Simulation summary

compound & space group & case & theory & remark & result \\
\hline
amorphous Ga-Zn-O with Ga:Zn = 5:1 & - & Ga atom (with a share of the trapped electrons; neighbours O at 1.87, 1.87 and 1.94 Å; nearest metal Ga at 2.39 Å; 1.63 Å from the defect) at an O vacancy with one H 2.2 Å away (charge -1; as H on metal; the missing O was bonded to 2 Ga and 1 Zn; the metals nearest to the vacant site are Ga at 1.6 Å, Ga at 1.7 Å, Zn at 2.4 Å, Ga at 3.0 Å and Ga at 3.1 Å) & LAK ΔSCF on r2SCAN geometries & not checked against measurements; a learned potential made the glass; metals trap two of the electrons; without the cell's charged background, about 0.2 eV higher per unit of positive charge & ΔBE(Ga 2p) relative to the Ga mean in the defect-free film -0.27 eV \\
MgF2(110) & - & reaction Mg(NH2)* + F* + NH3(g) → Mg(NH2)2* + HF(g) at a top Mg atom (originally bonded to 5 F), 1.58 nm² cell & r2SCAN+rVV10 & not checked against measurements; a state may be metastable & ligand uptake energy (negative = exothermic) 1.83 eV \\
HZO & Pc, No. 7 & Mg$_{Hf}$-W$_{Hf}$ complex, polar orthorhombic phase, Hf and Zr in alternate (001) planes, charge -1, spin 1/2, about C1 symmetry, nucleus: O with 1 W at 1.92 Å and 2 Zr at 2.11 to 2.19 Å, 1.92 Å from the atom with the most spin & DD-PBE0 on HSE06 geometries & - & isotropic hyperfine parameter a for ¹⁷O 2.64 MHz; anisotropic part b of the ¹⁷O hyperfine interaction (A∥ = a$_{iso}$ + 2b) -4.27 MHz; net unpaired spin inside the atomic Voronoi polyhedron 0.021 electrons \\
amorphous In-Ga-Zn-O (In:Ga:Zn = 3:2:1) & - & O atom (neighbours Zn at 2.08 Å (which has 4 O), In at 2.15 Å (6 O), In at 2.18 Å (6 O), In at 2.23 Å (6 O); 2.7 Å from the defect) at an O vacancy (charge +2; the missing O was bonded to 1 Ga and 3 Zn; nearest metals Zn at 2.4 Å, Zn at 2.5 Å, Zn at 2.6 Å, Ga at 2.7 Å and In at 3.1 Å) & r²SCAN & such values missed their lab check; a learned potential made the glass & ¹⁷O quadrupole coupling constant (C_Q) -2.18 MHz; quadrupolar asymmetry parameter η$_{Q}$ 0.15 \\
beta-gallia & C2/m, No. 12 & Re$_{Ga}$ center, on Ga bonded to 6 O at 2.00 Å on average, magnetization 1 μB per cell at charge +3 and 2 μB per cell at charge +2 & r²SCAN & such barriers missed their lab check, and real ones can be far lower & Marcus barrier for electron capture in charge state +3 0.78 eV \\
abstraction InF$_{3}$(g) + GeH$_{3}$(g) → InF$_{2}$(g) + GeH$_{3}$F(g) & - & - & CCSD(T)//ωB97X-D3(BJ) & - & reaction enthalpy ΔH$_{r}$ (298 K) -97.9 kJ/mol \\
a-InGaZnO$_{4}$ (6.9 OH/nm²) & - & reaction O-ZnCl* + H2O → O-Zn(OH)* + HCl (co-reactant's ligand exchange; following O-H* + ZnCl2 → O-ZnCl* + HCl; the grafted Zn is bonded to one O and one OH of the surface), calculated in a cell of 1.16 square nanometers & HSE06-D3(BJ)//r2SCAN+rVV10 & r2SCAN+rVV10 missed its lab check on barriers; a lower path may exist; no saddle was found; one patch of a glass that a learned potential made & barrier height ΔE‡ referenced to the adsorbed reactant state 2.58 eV \\
zinc-blende ZnSe & F-43m & Ge on Zn's site, charge +2, atom: Ge with 4 Se at 2.41 Å, part of the defect & r2SCAN ΔSCF & such values missed their lab check & initial-state contribution to the Ge 2p core-level shift relative to substitutional Ge on the Zn site in charge state 0 2.38 eV \\
siloxane-bridged (0001) surface of α-quartz SiO$_{2}$, initially bare, after substitution of 2 Cl for each of 2.8 O atoms per nm² & - & reaction O(surface) + 2 HCl(g) → 2 Cl(surface) + H2O(g), simulation cell with a 1.44 nm² cross-section parallel to the surface & (RPA+rSE)@PBEsol//r2SCAN+rVV10 & not checked against measurements; a rebuilt layer, which a real surface needn't reach & mean energy of reaction for building up this coverage from zero -0.21 eV \\
gallium(III) nitride & - & Li$_{Ga}$ center, charge -2, C3v symmetry, local vibrational mode: the 6th highest of 7, 2-fold degenerate, in a phonon gap & r²SCAN & its lab check passed, but had no case like this & harmonic frequency shift on replacing the defect's ⁷Li with ⁶Li 8.0 cm^-1 \\
regular Si-Si bond with added H and OH near the interface of SiO2 on Si0.75Ge0.25(001) strained to Si & - & depth in Si$_{0.75}$Ge$_{0.25}$ = 1.6 Å, relative to interface 1 & r²SCAN & one site in one model; one charge is only metastable; a lower structure may be missing; its depth differs with its charge; the same calculation in HSE06 missed its lab check & +2/+1 CTL relative to the Si$_{0.75}$Ge$_{0.25}$ VBM -0.35 eV; +2/0 CTL relative to the Si$_{0.75}$Ge$_{0.25}$ VBM -0.55 eV; +1/0 CTL relative to the Si$_{0.75}$Ge$_{0.25}$ VBM -0.75 eV \\
Nb_2 on α-Al$_{2}$O$_{3}$(0001) with 15.3 μ-OH per nm² (hydroxylated surface) & - & putative global minimum, unreacted with the surface & HSE06+D3(BJ)//r2SCAN+rVV10 & the same calculation in r2SCAN+rVV10 missed its lab check; may include a change of the surface itself; rests on an intact structure that is metastable against reacting with the surface & E$_{b}$ = [n E$_{adatom}$/slab − E$_{cluster}$/slab − (n − 1) E$_{slab}$]/n 1.27 eV; E_(N−1) + E$_{1}$ − E$_{N}$ (adsorbed clusters and isolated adatom) 2.54 eV; binding energy per atom relative to free atoms (positive = bound) 2.83 eV \\
TS for inward diffusion of O at Si-terminated ZrSi$_{2}$(021) & - & axes c < a < b, 1.6 O atoms/nm², between its most stable site on the surface and that up to 2.58 Å deep & rev-vdW-DF2 & - & maximum displacement of the host atoms 0.43 Å; host strain energy E$_{strain}$ 1.07 eV \\
crystalline InAlP$_{2}$ (P-4m2) with 3.4×10²⁰ cm⁻³ of Mg impurities at 3.12% In-site occupancy & - & atomically ordered alloy, neutral dopants on a regular lattice, r2SCAN cell of the dopant-free crystal, SOC off & TASK on r2SCAN geometries & not checked against measurements & valence band maximum minus Fermi energy for the pristine crystal with an equal number of holes in the rigid-band picture 0.155 eV; rigid-band DOS at E$_{F}$ of the host at the same p-type carrier concentration 4.1e+21 per eV per cm³ \\
bare rutile TiO2(110) & - & reaction Ti(SCH3)* + CH3SH(g) → Ti(SCH3)2* + H* (on O) at a top Ti atom (originally bonded to 5 O), 1.15 nm² cell & r2SCAN+rVV10 & not checked against measurements; a state may be metastable; sensitive to the slab's thickness & ligand uptake energy (negative = exothermic) -0.39 eV \\
first intermediate in the aqueous cleavage of the Si-O bond of SiF-O at a corner of the cube Si8O12, whose other corners bear H (a cluster model of SiO2) by HF2⁻ & - & 3 further explicit waters, etchant at 1 mol/L, associative path; at this point: adduct & ωB97M-V/SMD//B3LYP-D4 & - & Si-O Wiberg bond order (bond to the leaving group) 0.54; charge of the central Si in Knizia's intrinsic atomic orbital scheme 1.95 e; IAO charge q(O) of the leaving atom -1.01 e \\
reaction Cu(dmap)2* → Cu(CH3N(CH3)CH2C(CH3)O)(dmap)* + H* on Al-terminated θ-CuAl2(001) precovered with 16.4 H per nm² & - & 1.83 nm² cell, dmap: 1-dimethylamino-2-propoxide & harmonic transition-state theory on rev-vdW-DF2 & this method missed its lab check on clean surfaces' barriers; the surface itself rearranges; a bond is so stretched that an adsorbate may be little more than its pieces; the layer rearranges into a higher form than its reference, and a lower one may exist; an adsorbed state may be short-lived; it may split as it lands; the saddle has no imaginary mode on a rigid slab; may include a further rebuilding of the surface; may be too fast, as any rise to the separated fragments isn't counted & 200 °C forward rate constant, log10(k/s⁻¹) -6.6; 300 °C forward rate constant, log10(k/s⁻¹) -3.2; 400 °C forward rate constant, log10(k/s⁻¹) -0.8 \\
tantalum hemicarbide & P$\bar{3}$m1, No. 164 & solute Y atoms, rich limits from the elemental reference phases or the onset of spontaneous vacancy formation, neglecting secondary compound phases & r²SCAN & this method missed its lab check & activation energy for Ta-vacancy-mediated diffusion at equilibrium under Ta-rich conditions, referenced to the most stable site 8.60 eV; activation energy for Ta-vacancy-mediated diffusion at equilibrium under C-rich conditions, referenced to the most stable site 7.51 eV \\
the aqueous cleavage of the Si-N bond of Si(OH)3-NHSiH3 (a cluster model of silicon nitride) by HF2⁻ & - & 6 further explicit waters, etchant at 1 mol/L, associative path & LC-ωPBE-D3(BJ)/SMD//B3LYP-D4 & this method missed its lab check; the change with temperature is unreliable; ωB97M-V's Si-N barriers are far below those from measured etch rates & log10 of the Eyring rate constant per bond (s⁻¹) at 80 °C and 1 M etchant 3.1 \\
tetragonal germanium oxide & - & As$_{Ge}$-As$_{Ge}$ complex, charge +1, spin 1/2, about C2v symmetry, nucleus: Ge with 6 O at 1.85 to 1.92 Å, 2.87 Å from the atom with the most spin & r2SCAN on HSE06 geometries & this charge is never the stable one & germanium-73 quadrupole coupling constant (QCC) 16.6 MHz; net unpaired spin inside the atomic Voronoi polyhedron 0.008 electrons \\
Mo3Si & Pm-3n & C trapped at a vacancy of Si, C next to 6 Mo, including the vacancy's formation, C taken from diamond, removed Si referred to the pure element & RPBE on rescaled r2SCAN geometries & not checked against measurements & solution energy without ZPE correction 4.42 eV \\
rhombohedral LaAlO3 & R-3c & Cr migration by the interstitial mechanism, path: the lowest for long-range travel, charge +2 & HSE06 & rough, as the host's stress is far from linear; a rival form or path lies close; the supercell may bias an open shell's anisotropy; not checked against measurements & dE_m/dε for in-plane biaxial strain, (001) plane (ε > 0 in tension) -265 meV/%; minimum strain derivative of the migration barrier over orientations, uniaxial stress along [100] (tensile strain positive) -381 meV/%; largest (most positive) strain coefficient of the migration energy among orientations, under uniaxial tension along [100] 103 meV/% \\
freestanding (101)-oriented tetragonal Hf$_{0.5}$Zr$_{0.5}$O$_{2}$ (P42/nmc) thin film with a thickness of 6 cation layers & - & indexed on a 3.6 × 3.6 × 5.2 Å cell, Hf and Zr in alternate planes, with 2 H2O taken up on each face, doped with 2 Y for Hf and 1 O vacancy per 45 Å² cell, dopants in the second cation layer at the face with the higher vacuum level before doping & r2SCAN on r2SCAN+rVV10 geometries & not checked against measurements; sensitive to the arrangement of H & vacuum-level shift on doping at the face where the level was initially higher minus that at the face where it was initially lower 0.43 eV \\
the gas-phase dissociation LaCl2(OiPr) → LaCl(OiPr) + Cl & - & - & CCSD(T)//ωB97X-D3(BJ) & not checked against measurements & dissociation energy at 0 K 5.24 eV \\